First-principles data

When RhTe (P63/mmc) ((11-20) top surface, current along [0001], single crystal with fully diffuse surfaces) is calculated with r²SCAN + a Boltzmann size-effect model (remark: not checked against measurements; its bulk resistivity comes from a calculation that missed its lab check), the resistivity at 295 K for a film thickness of 5 nm is 29.3 micro-ohm cm, the resistivity at 295 K for a film thickness of 10 nm is 24.5 micro-ohm cm and the resistivity at 295 K for a film thickness of 20 nm is 22.1 micro-ohm cm.